* ordered Ba1.5Sr0.5Si (No. 26), at 600 K: r2SCAN meta-GGA third-order force as a percentage of the second-order force for classical thermal displacements 27, percentage share of four-phonon interactions in the scattering of heat-conducting phonons 16, coherences' conductivity κ_C as a percentage of total lattice thermal conductivity 33